When tetragonal HfTiN (space group P4/nmm, #129) (on the lattice of HfCrN) is calculated with DFT-PBEsol, the DOS near E_F (about ±0.2 eV) is 0.723 states/eV per atom, the elastic stiffness c11 is 478.8 GPa, the elastic stiffness c12 is 344.9 GPa, the elastic stiffness c13 is 171.1 GPa and the elastic stiffness c44 is 140.9 GPa.

We ran DFT-PBEsol on tetragonal NpCu₄Al₈ (space group I4/mmm, #139) (+1.5% biaxial strain in the (001) plane) (remark: doubtful) and found that its DOS near E_F (about ±0.4 eV) is 0.674 states/eV per atom and its near-E_F spin polarization is 56.58 %.

When trigonal TaWCo₄ (space group P-3m1, #164) is calculated with DFT-HSE06, the formation energy from the elements is 0.48 eV/atom.

When tetragonal uranium nitride bromide (space group P4/nmm, #129) is calculated with r2SCAN+D3(BJ) (remark: doubtful), the DOS near E_F (about ±0.2 eV) is 0.554 states/eV per atom and the near-E_F spin polarization is 100 %.

We ran PET-MAD-S 1.6+D3(BJ) (machine-learned potential) on monoclinic Na₂CaHfTe₄ (space group P2/m, #10) (-1% biaxial strain in the (010) plane) and found that its volume is 29.1 A^3/atom.

We ran MACE-MPA-0 (machine-learned potential) on tetragonal Co₂ZrSi₂ (space group I4/mmm, #139) (-1.5% biaxial strain in the (100) plane) and found that its volume is 13.3 A^3/atom.

We ran HISS on MnCN2 (space group P63/mmc) (remark: not the ground state) and found that its total magnetic moment per atom is 1.25 Bohr magnetons per atom.

We ran DFT-PBEsol on tetragonal GdCoGe₃ (space group I4mm, #107) and found that its transverse acoustic velocity v_T in polycrystalline form is 2.572 km/s and its Debye temperature Θ_D from the average sound velocity is 330.3 K.

We ran MACE-MPA-0+D3(BJ) (machine-learned potential) on Au2CdSiSe4 (space group Pmn21) and found that its K_0 is 35 GPa.

We ran DFT-HSE06 on trigonal LaCeCu₂Si₂ (space group P-3m1, #164) (remark: doubtful: it includes the strain energy of another functional's geometry) and found that its formation energy from the elements is -0.76 eV/atom.

We ran DFT-PBEsol on Gd2Si2O7 (space group C2/m) and found that its computed electronic band gap is 3.46 eV.

We ran MACE-MPA-0 (machine-learned potential) on rhombohedral CsHgAs₃O₆ (space group R3, #146) and found that its Voigt–Reuss–Hill shear modulus is 4.28 GPa, its polycrystalline Young's modulus (Hill) is 12.09 GPa, its elastic stiffness c11 is 26.50 GPa, its elastic stiffness c12 is 21.37 GPa, its elastic stiffness c13 is 14.99 GPa and its elastic stiffness c33 is 64.02 GPa.

We ran DFT-r2SCAN on tetragonal AgAlGeS₄ (space group I-4, #82) (+2% uniaxial strain along [001]) and found that its hole effective mass (harmonic mean over directions) is 1.315 m_e, its optical transition energy (median) is 6.443 eV, its elastic strain energy is 0.685 meV atom⁻¹ and its longitudinal stress in uniaxial tension (+) or compression (−) is 0.501 GPa.

When TaCo3Al2 (space group P4/mmm) is calculated with DFT (LDA), the DOS near E_F (about ±0.2 eV) is 0.500 states/eV per atom.

We ran MACE-MPA-0 (machine-learned potential) on tetragonal YCu₂Sn₂ (space group P4/nmm, #129) (-1% biaxial strain in the (001) plane) and found that its elastic strain energy is 1.155 meV atom⁻¹ and its mean in-plane normal stress in the tension-positive convention is -0.905 GPa.

When tetragonal Ru₅CoNi₂ (space group I4/mmm, #139) (at 16 GPa) is calculated with DFT-r2SCAN, the DOS near E_F (about ±0.2 eV) is 0.971 states/eV per atom, the near-E_F spin polarization is 4.36 % and the maximum local spin moment is 1.585 Bohr magnetons.

When NiAs-type AlAs (space group P63/mmc) (+1% biaxial strain in the (0001) plane) is calculated with mBEEF, the DOS near E_F (about ±0.2 eV) is 0.121 states/eV per atom, the elastic strain energy is 2.192 meV atom⁻¹ and the mean in-plane normal stress in the tension-positive convention is 2.076 GPa.

When Ni3Au2Zn3 (space group P-4m2) is calculated with DFT-r2SCAN, the volume is 13.2 A^3/atom.

We ran DFT-r2SCAN on rhombohedral ZrTaV₂O₆ (space group R3, #146) and found that its near-E_F spin polarization is -99.99 % and its maximum local spin moment is 2.401 Bohr magnetons.

We ran SCAN on triclinic tetrathiafulvalene (C₆H₄S₄) (at 3 GPa) and found that its computed electronic band gap is 1.67 eV.

We ran PBEsol+D3 on chalcopyrite magnesium germanium diphosphide (+2% biaxial strain in the (001) plane) and found that its hole effective mass (harmonic mean over directions) is 0.267 m_e, its elastic strain energy is 3.299 meV atom⁻¹ and its mean in-plane normal stress in the tension-positive convention is 1.212 GPa.

We ran DFT (LDA) on BiSF (space group P4/nmm) and found that its elastic stiffness c33 is 180.6 GPa, its elastic stiffness c44 is 0.92 GPa and its Poisson's ratio (Voigt–Reuss–Hill average) is 0.422.

When cubic Zr₄Au₄AlGa₃ (space group P-43m, #215) (+3% uniaxial strain along [001], other dimensions held) is calculated with r2SCANh, the strong optical absorption onset E_onset at 10 μm⁻¹ is 1.428 eV, the reflectivity at 589 nm is 49.42 %, the n(589 nm) is 5.405, the 589 nm extinction coefficient is 1.312, the n(193 nm) is 1.561 and the 193 nm extinction coefficient is 1.993.

When monoclinic Ba₂Ag₂Zn₄GaPb (space group C2, #5) (-1.6% uniaxial strain along [010]) is calculated with DFT-PBEsol, the volume is 23.0 A^3/atom.